DFT results

We ran CCSD(T)//PBE0-D3(BJ) on the gas-phase reaction Mo(CF3)F5 → MoF5 + CF3 and found that its ΔH_diss(298 K) of the bond is 89.3 kJ/mol.
We ran PBE0-D3(BJ) on the gas-phase reaction SnF4(NHMe2) → SnF4 + HNMe2 (remark: not checked against measurements) and found that its ΔH_diss(298 K) of the bond is 134.5 kJ/mol and its reaction entropy at a temperature of 298 K and a pressure of 1 bar is 161 J/(mol K).
When the gas-phase reaction Ti(NMe2)3(OSiH3) → Ti(NMe2)2(OSiH3) + NMe2 is calculated with PBE0-D3(BJ) (remark: not checked against measurements), the ΔH_diss(298 K) of the bond is 311.0 kJ/mol and the reaction entropy at a temperature of 298 K and a pressure of 1 bar is 202 J/(mol K).
When the gas-phase reaction La(mmp)3 → La(mmp)2 + mmp (mmp: 1-methoxy-2-methyl-2-propoxo) is calculated with ωB97M-V//PBE0-D3(BJ) (remark: not checked against measurements; the functionals disagree widely), the ΔH_diss(298 K) of the bond is 535.5 kJ/mol, the ΔG_r at 298 K and 1 bar is 473 kJ/mol, the ΔG_r at 500 K and 1 bar is 428 kJ/mol and the ΔG_r at 700 K and 1 bar is 384 kJ/mol.